Computed values

formula	space group	case	theory	remark	result	experiment
Hg4CdSeTe4	No. 160	-	PET-OMAD-S (machine-learned potential)	-	volume 33.4 Å³ per atom	-
YBi2O4Cl	No. 123	substitutional Cd impurity at the Bi site (CdBi), 25% Cd-doped	r²SCAN	doubtful	net magnetic moment of the simulation cell (spin only) 0.998 μB	-
pyrite-type PtSb2	No. 205	neutral Pt-on-Sb antisite (PtSb), supercell size: 24 atoms	r²SCAN	-	average outward relaxation of the first-neighbor shell around the defect -0.040 Å; maximum host-atom displacement 0.246 Å	-
α-SnO	No. 129	substitutional Bi impurity at the Sn site (BiSn), 1 in every 16 substituted	r2SCAN+rVV10	doubtful: it includes the strain energy of another functional's geometry	ΔE_sub 1.52 eV	-
ZrMoP2	No. 44	(010)-oriented surface, 6.8 Å slab	GGA-PBEsol	-	mean nearest-neighbor separation 2.487 Å; film thickness t from the outermost nuclear positions 5.560 Å; shortest interatomic contact 2.369 Å	-
Ta2O5	No. 65	(010)-oriented surface, 13.1 Å slab	GGA-PBE	-	E_vac − E_CBM 4.67 eV	Ta2O5 (phase not stated): electron affinity 3.3 eV
Na2PdC2	P-3m1	P substituting for C, 1 in 12	GGA-PBEsol	doubtful	ΔE_sub 0.49 eV	-
KCo2In9	No. 191	substitutional Fe impurity at the Co site (FeCo), 1 in every 4 substituted	PET-OMat-S (machine-learned potential)	-	ΔE_sub 0.45 eV	-